* SnTaTeS$_{2}$Se (Cm, #8): LDA density of states within about 0.4 eV of the Fermi energy 0.371 states/eV per atom
* α-SnSe (Pnma, #62), [100], [010] shear strain component = +1.2%: HSE06 onset of the high-absorption region (α ≥ 10/μm) 1.778 eV, 589 nm reflectivity 46.08 %, refractive index at 589 nm 4.981, extinction coefficient k at 589 nm 1.086, refractive index at 193 nm 1.220, extinction coefficient k at 193 nm 2.480 [expt.: unstrained SnSe (Pnma): refractive index 3.8 (at 589 nm)]
* CO$_{2}$ (P4$_{2}$/mnm, #136), at a pressure of 1 GPa: r2SCAN+rVV10 (remark: doubtful) a-axis lattice constant 4.066 Å, ΔV/V$_{0}$ -7.016 %
* In$_{5}$AgY$_{6}$ (Cmmm, #65), uniaxial [001] strain of -0.8%: r2SCAN maximum first-shell Y–neighbour separation r$_{max}$ 3.810 Å
* Ni2AgCuIn8 (P422): HSE06 formation energy from the elements -0.11 eV per atom
* Ba2FePbO6 (P4/mmm): r2SCAN magnetization M 0.39 μB/atom
* 21H-SiC, +3% biaxial (0001) strain at constant perpendicular cell length: PBEsol calculated E$_{gap}$ 1.38 eV [expt.: unstrained SiC (4H, P63mc): band gap 3.26 eV (below 5 K)]
* SrIr2P2 (I4/mmm), +3% uniaxial strain along [110]: PBEsol average volume per atom 18.4 Å^3/atom
* Au$_{2}$BaSi (P6$_{3}$/mmc, #194), lattice parameters set to BaNi$_{2}$Si values: HSE06 density of states within about 0.2 eV of the Fermi energy 0.358 states/eV per atom
* AlInN$_{2}$ (Pmc2$_{1}$, #26): r2SCAN longitudinal wave speed c$_{L}$ in a polycrystal 7.222 km s⁻¹, transverse acoustic velocity v$_{T}$ in polycrystalline form 3.949 km s⁻¹, Debye temperature Θ$_{D}$ from the average sound velocity 560.8 K
* CsGaBr6 (P1): PBEsol bulk modulus 5 GPa
* CuAu$_{3}$ (Pmmn, #59): r2SCAN maximum first-shell Cu–neighbour separation r$_{max}$ 2.861 Å
* CSe$_{2}$ (P4$_{2}$/mnm, #136), at a pressure of 3 GPa: HLE17 (remark: doubtful) orientationally averaged effective hole mass (harmonic average) 0.724 mₑ
* Ba$_{3}$GeS$_{4}$ (P4/mmm, #123): WC orientationally averaged effective hole mass (harmonic average) 0.396 mₑ
* B2 SrO, at a pressure of 15 GPa: TASK CBM effective mass 0.49 mₑ [expt.: SrO (Fm-3m) at ambient pressure: electron mass 0.77 m_e (polaron, Hall mobility)]
* Lu2TeS (R-3m): HSE06 formation energy from the elements -1.66 eV per atom